DFT results

HSE06 run on MgAl2H8 (space group P-3m1), sheet, 2 layers finished: theoretical band gap = 5.87 eV
PBEsol run on InGaBi2 (space group P3m1), (11-20) surface, 6.9 Å film finished: theoretical band gap = 0.24 eV